HfTa₂Cr₈Al (space group P3m1)
functional: r2SCAN
interband contribution to ε2 at 0.5 eV: 69
interband contribution to ε2 at 0.75 eV: 55
interband contribution to ε2 at 1 eV: 56
interband contribution to ε2 at 1.25 eV: 44
interband contribution to ε2 at 1.5 eV: 41
interband contribution to ε2 at 2 eV: 36

HfTa2Mo (space group Immm)
functional: r2SCAN
interband contribution to ε2 at 3 eV: 17
interband contribution to ε2 at 5 eV: 14

NiIr4 (space group R-3m)
functional: r2SCAN
interband contribution to ε2 at 3 eV: 18
interband contribution to ε2 at 5 eV: 7.4

La₂CoRhN (space group P4/mmm)
functional: r2SCAN
interband contribution to ε2 at 3 eV: 11
interband contribution to ε2 at 5 eV: 7.9